Within PW91, orthorhombic NaLiMg2V2O8 in #38 (remark: doubtful: it includes the strain energy of another functional's geometry) is found to have a formation energy of -2.50 eV/atom.
Within DFT (LDA), BeSnAs2 in R3m (remark: doubtful: it includes the strain energy of another functional's geometry) is found to have a formation energy of -0.08 eV/atom.
Within DFT (PBE), orthorhombic W3MoSi8 in #65 is found to have a formation energy of -0.37 eV/atom.
trigonal NaLiSe2 in #156 was studied in PET-OMat-S (machine-learned potential), where its formation energy equals -0.84 eV/atom.
trigonal BaGa3Sn2 in #164 was studied in rVV10 (remark: doubtful: it includes the strain energy of another functional's geometry), where its formation energy equals -0.29 eV/atom.
orthorhombic Pd2GeSi in #31 was studied in SevenNet-l3i5 (machine-learned potential), where its formation energy equals -0.50 eV/atom.
Within LAK, rhombohedral Ga2AlInO6 in #146 (remark: doubtful: it includes the strain energy of another functional's geometry) is found to have a formation energy of -2.38 eV/atom.
A nanosheet of orthorhombic GaTeCl in #58 (thickness 1 layer) was studied in PET-OMat-S+D3(BJ) (machine-learned potential), where its formation energy equals -0.76 eV/atom.
Within DFT (PBEsol), monoclinic CsRbLi4I6 in #12 (remark: doubtful: it includes the strain energy of another functional's geometry) is found to have a formation energy of -1.46 eV/atom.
orthorhombic Rb2AgSb in #63 was studied in DFT (r2SCAN) (remark: doubtful: it includes the strain energy of another functional's geometry), where its formation energy equals -0.49 eV/atom.
cubic Cd4Se3S in #215 was studied in PBEsol+D3(BJ), where its formation energy equals -0.52 eV/atom.
monoclinic HfTi3Si3Ge in #6 was studied in DFT (LDA) (remark: doubtful: it includes the strain energy of another functional's geometry), where its formation energy equals -0.81 eV/atom.
Within DFT (LDA), a nanosheet of tetragonal FeSe (iron selenide) in #129 (thickness 1 layer) (remark: doubtful: it includes the strain energy of another functional's geometry) is found to have a formation energy of -0.13 eV/atom.
A nanosheet of Sn2SiGeSe8 was studied in PBEsol+D3(BJ), where its formation energy equals -0.17 eV/atom.
monoclinic Zn2Cd2SSeTe2 in #6 was studied in DFT (PBEsol), where its formation energy equals -0.47 eV/atom.
Within DFT (r2SCAN), rhombohedral Ca2HfZrS6 in #146 (remark: doubtful: it includes the strain energy of another functional's geometry) is found to have a formation energy of -2.01 eV/atom.